With r2SCAN+rVV10 shifted to the HSE06 gap, we obtain for PaKRb2S4 in #10 an onset of direct absorption at 1 per μm of 3.11 eV, a computed onset above band gap of 0.36 eV, an onset of direct absorption at 10 per μm of 3.47 eV, a direct absorption at 589 nm of 0.00 per μm and an efficiency of an ideal solar cell 0.5 μm thick by direct absorption of 3.0 %.